La-Cd-Zn compound LaCdZn (space group #187) by DFT (PBEsol) -> calculated band gap 0.00 eV
Bi2S2AtI (space group #25) by hybrid DFT (HSE06) -> calculated band gap 1.79 eV
Li-Cu-Al compound Li2CuAl (space group #216) by DFT (r2SCAN) -> smallest principal plasma frequency ħω_p 7.93 eV, solar absorption efficiency of a flat surface 16 %, quasi-static Q_LSPR (−ε1/ε2) at 633 nm 6.10, reflectance at 633 nm 92 %, T_vis (daylight, 10 nm thick film) 65 %, reflectivity difference ΔR between polarisations at λ = 633 nm 0 points
ZrN2 (zirconium nitride) (space group #140) by PBEsol, harmonic -> minimum PBEsol ω_opt at Γ (< 0 if imaginary) 257 cm-1, PBEsol wavenumber of the highest mode at q = 0 with no LO-TO correction 923 cm-1, lowest cell-doubling zone-boundary phonon frequency from PBEsol (imaginary frequencies given as negative) 150 cm-1, most negative imaginary-mode wavenumber calculated with the PBEsol functional (0 if none) 0 cm-1, upper edge of the PBEsol phonon spectrum 923 cm-1, average phonon wavenumber in GGA-PBEsol 450 cm-1
α-AgVO3 by G₀W₀@r²SCAN -> calculated direct–fundamental quasiparticle gap difference (G₀W₀, electron–hole interaction neglected) 0.22 eV
Sr3SnN (space group Pm-3m) by r²SCAN+rVV10 (remark: the magnetic order is undecided) -> magnetic moment per atom 0.08 μB/atom
TlLa2F7 (thallium lanthanum fluoride) (space group #71) by DFT (r2SCAN) -> magnetic moment per atom 0.00 μB/atom
Hf4AsSe3 (space group #187) by DFT (PBEsol) -> average volume per atom 18.9 Å³ per atom
Tl2Mo2O7 (thallium molybdenum oxide) (space group #2) by r²SCAN+rVV10 -> formation energy from the elements -1.83 eV atom⁻¹
Hf3Cl10 (hafnium chloride) (space group #8) by r²SCAN+rVV10 -> formation energy from the elements -1.97 eV atom⁻¹
Ag2CdGeO4 (space group #31) by r²SCAN+rVV10 -> magnetic moment per atom 0.00 μB/atom
TlVS3 (thallium vanadium sulfide) (space group #36) by r²SCAN+rVV10 -> mass per unit volume 5.33 g cm⁻³, formation energy with respect to competing phases 75 meV per atom, atomisation energy per atom 4.04 eV atom⁻¹, electronic DOS g(EF) 0.06 per eV per atom
Zr2CP (space group #194) by DFT (r2SCAN) -> average volume per atom 15.8 Å³ per atom
In-Sn compound InSn8 (space group #74) by r²SCAN+rVV10 -> calculated band gap 0.38 eV
TiCuGaSi (space group Pmmm) by r²SCAN+rVV10 -> magnetic moment per atom 0.00 μB/atom
Li-Mg-In compound LiMgIn4 (space group #123) by r²SCAN, for the best-conducting or the mean polarisation -> lowest plasmon energy ħω_p (highest-conductivity or averaged polarization) 11.50 eV
Sc3AsO6 (space group #147) by r²SCAN, of the electrons alone, at long wavelengths -> optical anisotropy Δn 0.170, refractive index n 2.022
YSeCl (space group #59), gap: HSE06, wavelength: 589, thickness: 500 by an independent-particle absorption spectrum (r²SCAN+D4, shifted to HSE06's gap) -> calculated absorption onset offset E_onset − Eg 0.62 eV, spread of the absorption onset energy E_onset between polarisations 0.19 eV, α at λ = 589 nm 0.00 per μm, theoretical maximum solar cell efficiency for a film 500 nm thick 0.2 %, index of refraction at 589 nm 2.26, birefringence at 589 nm 0.316
ThCr2Si2-type BaPd2As2 (space group I4/mmm), element: Ba by PBEsol, harmonic -> minimum PBEsol ω_opt at Γ (< 0 if imaginary) -34 cm-1, PBEsol wavenumber of the highest mode at q = 0 with no LO-TO correction 182 cm-1, lowest cell-doubling zone-boundary phonon frequency from PBEsol (imaginary frequencies given as negative) -17 cm-1, most negative imaginary-mode wavenumber calculated with the PBEsol functional (0 if none) -34 cm-1, upper edge of the PBEsol phonon spectrum 184 cm-1
ThNiAsN (space group #129) by r²SCAN+rVV10 -> average volume per atom 16.9 Å³ per atom
1T-Sc2CCl2 (space group P-3m1) by r²SCAN+rVV10 -> magnetic moment per atom 0.00 μB/atom
RhO2 (space group P42/mnm), wavelength: 633, thickness: 200 by PBEsol, from the optical spectrum -> ħω_p (Drude) 3.73 eV
Tl3NbSe4 (thallium niobium selenide) (space group #217) by hybrid DFT (HSE06) -> calculated direct gap Eg^dir 2.61 eV
KPt3(CN)7 (space group Ama2) by DFT (r2SCAN) -> formation energy from the elements 0.06 eV atom⁻¹